Calculated properties

non-crystalline InGaZnO₄ formed by cooling at 270 kelvin per picosecond, O atom (neighbours Zn at 1.92 Å (which has 4 O), Ga at 1.99 Å (5 O), In at 2.05 Å (4 O), Zn at 2.14 Å (5 O); 1.76 Å from the defect) at an O vacancy (charge +2; the missing O was bonded to 2 In and 2 Zn; nearest metals Zn at 1.6 Å, Zn at 1.9 Å, In at 2.5 Å, In at 2.6 Å and Ga at 3.0 Å), broadening width 1 eV, energies corrected to reproduce the experimental peak in ZnO by LAK with a full core hole on r²SCAN geometries (remark: not checked against measurements; a learned potential made the glass; includes a lasting rearrangement of the glass) → O K-edge XAS peak cross-section (1st of 4 peaks) 0.96 Mb, cross section at the 2nd of 4 maxima in the O K-edge NEXAFS 0.74 Mb, absolute height of the 3rd of 4 oxygen K-edge absorption peaks 0.61 Mb, O K-edge NEXAFS peak height (absolute cross section, 4th of 4 peaks) 0.37 Mb